Simulation summary

CaPtPdGa2 in P4/nmm
functional: PET-OMAD-S (machine-learned potential)
elastic tensor component C44: 28.03 GPa
Poisson's ratio (Hill): 0.408
longitudinal wave speed cL in a polycrystal: 3.822 km s⁻¹
speed of sound (shear waves, polycrystal): 1.504 km s⁻¹
Debye temperature from elastic constants: 192.1 K

YScTa2Ir4SbP3 in Pm
functional: DFT (PBEsol)
electron band mass: 0.27 m₀

Ni6HfGe4 in P-6m2
functional: r2SCAN meta-GGA
N(E) within ~0.4 eV of EF: 0.480 states/eV per atom

NdP5(001) surface in P2_1/m, 10.4 Å slab
functional: N12
remark: doubtful: the result may owe much to the strain of another method's geometry
work function Φ: 4.38 eV